DFT results

PET-OMAD-S (machine-learned potential) predicts that the (001) face of yttrium telluride Y2Te3 [Fddd, orthorhombic] (film thickness 6.4 Å) has a surface energy γ of 0.5 J/m2.